Calculated properties

CoSc5Se5 (C2/m) / PBEsol / theoretical density 4.94 g/cm³ / energy relative to competing phases 192 meV per atom / Fermi-level density of states 0.82 per eV per atom
triclinic Ga₇Ag₁₆TlB₈O₃₂ (P1, No. 1) / r²SCANh / theoretical band gap with SOC 1.43 eV / theoretical density 6.91 g/cm³ / energy relative to competing phases 102 meV per atom
trigonal titanium molybdenum nitride (Ti₂MoN₃) (P3̄m1, No. 164) / r2SCAN / net magnetic moment μ 0.00 μB per atom
monoclinic BeAg₂GeS₄ (Pc, No. 7) / HSE06 / theoretical electronic band gap 2.76 eV